Computed values

## MgYScNi$_{2}$ in I-4m2, no. 119, on the lattice of MgYScPt2
HISS results
theoretical E$_{g}$: 0.00 eV